| compound | functional | remark | site-to-site σ of the lowest single-hop barrier, F moving in charge state -1 [eV] |
|---|---|---|---|
| interstitial F in amorphous In-Zn oxide (In:Zn = 1:2) | DFT-r2SCAN | a learned potential made the glass; not checked against measurements; a lower hop is often missed; one hop doesn't show how mobile it is | 0.38 |